Compound	Space group	Theory	Bulk elastic modulus [GPa]
ordered WNbSi₁.₅Ge₀.₅	Pm	PET-OMAD-S (machine-learned potential)	177